HfI4 adsorbed on a full inhibitor layer of acetylacetone (enol) (bound by Hacac → C5H7O2* + ½ H2; 2.7 per nm²), less one molecule per cell, on clean (110) surface of tungsten (surface cell area 1.48 nm²) was studied in r2SCAN+rVV10 (remark: not checked against measurements), where its adsorption energy for molecular (undissociated) adsorption, negative if favorable equals -3.72 eV.